Computed values

r²SCAN+rVV10 with HSE06 band edges predicts that BiFeO₃(112̄0)/SrSnO₃(001) has a VBM of BiFeO₃ relative to SrSnO₃ of 0.930 eV and a CBM of BiFeO₃ relative to SrSnO₃ of 0.736 eV.

r²SCAN+rVV10 with HSE06 band edges gives TlSbTe₂(0001)/Si(111) a VBM of TlSbTe₂ relative to Si of 0.00247 eV and a CBM of TlSbTe₂ relative to Si of -1.00 eV.

r²SCAN+rVV10 with HSE06 band edges predicts that tetragonal PbTiO₃(100)/hexagonal ZnS(101̄0) [4H polytype] has a VBM of PbTiO₃ relative to ZnS of -0.457 eV and a CBM of PbTiO₃ relative to ZnS of -1.04 eV.

r²SCAN+rVV10 with HSE06 band edges gives NdPdBi(110)/Si(100), lattice match 3 (remark: 4f levels left out) a VBM of NdPdBi relative to Si of 0.612 eV and a CBM of NdPdBi relative to Si of -0.290 eV.

r²SCAN+rVV10 with HSE06 band edges predicts that BaO(100)/KBr(110) has a VBM of BaO relative to KBr of 1.87 eV and a CBM of BaO relative to KBr of -0.422 eV.

r²SCAN+rVV10 with HSE06 band edges gives ZnSiN₂(010)/BAs(110) a VBM of ZnSiN₂ relative to BAs of -2.31 eV and a CBM of ZnSiN₂ relative to BAs of 0.814 eV.

r²SCAN+rVV10 with HSE06 band edges gives MgV₂O₆(201)/hexagonal MoTe₂(0001) a VBM of MgV₂O₆ relative to MoTe₂ of -3.12 eV and a CBM of MgV₂O₆ relative to MoTe₂ of -0.349 eV.

r²SCAN+rVV10 with HSE06 band edges predicts that AgCu₂PS₄(010)/tetragonal PbTiO₃(100) has a VBM of AgCu₂PS₄ relative to PbTiO₃ of 0.586 eV and a CBM of AgCu₂PS₄ relative to PbTiO₃ of 0.222 eV.

r²SCAN+rVV10 with HSE06 band edges gives Cu₃NbS₄(100)/orthorhombic perovskite BaTiO₃(100) a VBM of Cu₃NbS₄ relative to BaTiO₃ of 1.09 eV and a CBM of Cu₃NbS₄ relative to BaTiO₃ of 0.155 eV.

r²SCAN+rVV10 with HSE06 band edges predicts that SrGd₂O₄(001)/Ca₂SnO₄(101) (remark: 4f levels left out) has a VBM of SrGd₂O₄ relative to Ca₂SnO₄ of 0.569 eV and a CBM of SrGd₂O₄ relative to Ca₂SnO₄ of 1.18 eV.

r²SCAN+rVV10 with HSE06 band edges predicts that P2/c InNbO4(110) on Pm-3m LaAlO3(110) has a VBM of InNbO₄ relative to LaAlO₃ of -0.734 eV and a CBM of InNbO₄ relative to LaAlO₃ of -0.733 eV.

r²SCAN+rVV10 with HSE06 band edges gives I-42d CuAlSe2(110) on P4mm BaTiO3(110) a VBM of CuAlSe₂ relative to BaTiO₃ of 2.62 eV and a CBM of CuAlSe₂ relative to BaTiO₃ of 1.65 eV.

r²SCAN+rVV10 with HSE06 band edges gives WSe₂(0001)/InP(110) a VBM of WSe₂ relative to InP of 0.286 eV and a CBM of WSe₂ relative to InP of 0.319 eV.

r²SCAN+rVV10 with HSE06 band edges gives VS₄(010)/MgO(100) a VBM of VS₄ relative to MgO of 1.24 eV and a CBM of VS₄ relative to MgO of -3.90 eV.

r²SCAN+rVV10 with HSE06 band edges predicts that LaSeF(0001)/GaS(0001) has a VBM of LaSeF relative to GaS of 1.54 eV and a CBM of LaSeF relative to GaS of 1.71 eV.

r²SCAN+rVV10 with HSE06 band edges gives P3221 SiO2(01-11) on Pm-3m RbAu(110) a VBM of SiO₂ relative to RbAu of -5.14 eV and a CBM of SiO₂ relative to RbAu of 2.54 eV.

r²SCAN+rVV10 with HSE06 band edges gives Cu₂CdGeSe₄(103)/Rb₂Te(111), lattice match 2 a VBM of Cu₂CdGeSe₄ relative to Rb₂Te of 0.136 eV and a CBM of Cu₂CdGeSe₄ relative to Rb₂Te of -1.56 eV.

r²SCAN+rVV10 with HSE06 band edges gives LaScO₃(100)/CuBr(110) a VBM of LaScO₃ relative to CuBr of -0.872 eV and a CBM of LaScO₃ relative to CuBr of 2.78 eV.

r²SCAN+rVV10 with HSE06 band edges gives RuIn₃(100)/SrO(100) a VBM of RuIn₃ relative to SrO of 2.86 eV and a CBM of RuIn₃ relative to SrO of -1.36 eV.

r²SCAN+rVV10 with HSE06 band edges predicts that Cu₂CdSnTe₄(001)/Ge(100) has a VBM of Cu₂CdSnTe₄ relative to Ge of -0.278 eV and a CBM of Cu₂CdSnTe₄ relative to Ge of -0.437 eV.

r²SCAN+rVV10 with HSE06 band edges gives Au₂O₃(010)/YAlO₃(100), lattice match 2 a VBM of Au₂O₃ relative to YAlO₃ of 0.844 eV and a CBM of Au₂O₃ relative to YAlO₃ of -4.01 eV.

r²SCAN+rVV10 with HSE06 band edges gives Ca₂SiO₄(110)/monoclinic BiVO₄(110) a VBM of Ca₂SiO₄ relative to BiVO₄ of 0.541 eV and a CBM of Ca₂SiO₄ relative to BiVO₄ of 3.33 eV.

r²SCAN+rVV10 with HSE06 band edges predicts that F-43m GaP(100) on I4/mmm Sr4As2O(001) has a VBM of GaP relative to Sr₄As₂O of -0.553 eV and a CBM of GaP relative to Sr₄As₂O of -0.0880 eV.

r²SCAN+rVV10 with HSE06 band edges predicts that Ca₂ZnN₂(001)/Ba₂ZrO₄(001) has a VBM of Ca₂ZnN₂ relative to Ba₂ZrO₄ of 2.11 eV and a CBM of Ca₂ZnN₂ relative to Ba₂ZrO₄ of -0.902 eV.

r²SCAN+rVV10 with HSE06 band edges gives BaSiO₃(001)/LaCuO₂(112̄0) a VBM of BaSiO₃ relative to LaCuO₂ of -2.02 eV and a CBM of BaSiO₃ relative to LaCuO₂ of 0.628 eV.

r²SCAN+rVV10 with HSE06 band edges gives F-43m ZnTe(100) on Fm-3m KF(100) a VBM of ZnTe relative to KF of 5.40 eV and a CBM of ZnTe relative to KF of -0.967 eV.

r²SCAN+rVV10 with HSE06 band edges predicts that InGaAs₂(100) [zincblende (110)]/MgRh₂O₄(110) has a VBM of InGaAs₂ relative to MgRh₂O₄ of 1.36 eV and a CBM of InGaAs₂ relative to MgRh₂O₄ of -1.20 eV.

r²SCAN+rVV10 with HSE06 band edges gives Cu₂SiS₃(010)/InAs(110) a VBM of Cu₂SiS₃ relative to InAs of -0.355 eV and a CBM of Cu₂SiS₃ relative to InAs of 1.86 eV.

r²SCAN+rVV10 with HSE06 band edges gives Rb₂S(111)/ZnAl₂O₄(111) a VBM of Rb₂S relative to ZnAl₂O₄ of 0.990 eV and a CBM of Rb₂S relative to ZnAl₂O₄ of -2.09 eV.

r²SCAN+rVV10 with HSE06 band edges gives ScAlN₂(100) [wurtzite (11-20)]/WSe₂(0001) a VBM of ScAlN₂ relative to WSe₂ of 0.657 eV and a CBM of ScAlN₂ relative to WSe₂ of 3.45 eV.

r²SCAN+rVV10 with HSE06 band edges gives KCuO₂(010)/WSe₂(0001) a VBM of KCuO₂ relative to WSe₂ of -0.0853 eV and a CBM of KCuO₂ relative to WSe₂ of 1.44 eV.

r²SCAN+rVV10 with HSE06 band edges gives Mg₂Si(111)/GaAs(110) a VBM of Mg₂Si relative to GaAs of 0.246 eV and a CBM of Mg₂Si relative to GaAs of -0.522 eV.